lithium tantalate (P-1) was studied in r²SCAN, where its average longitudinal optical (LO) phonon energy equals 85 meV. Within r2SCAN+rVV10 and r2SCAN, AlC4N2H4Br3 (C2/c) is found to have an average longitudinal optical (LO) phonon energy of 32 meV. RbVO2(SO4) (P212121) was studied in r²SCAN, where its average longitudinal optical (LO) phonon energy equals 49 meV. Within r2SCAN+rVV10 and r2SCAN, Ca5In2Sb6 (Pbam) is found to have an average longitudinal optical (LO) phonon energy of 22 meV. Within r²SCAN, La2Cu2O2TeS (P4mm) is found to have an average longitudinal optical (LO) phonon energy of 35 meV. Within r2SCAN+rVV10 and r2SCAN, TlDySe2 (R-3m) is found to have an average longitudinal optical (LO) phonon energy of 20 meV. Within r2SCAN+rVV10 and r2SCAN, RbCaSb (P4/nmm) is found to have an average longitudinal optical (LO) phonon energy of 14 meV. Within r²SCAN, SrGa2As2 (P2/m) is found to have an average longitudinal optical (LO) phonon energy of 24 meV.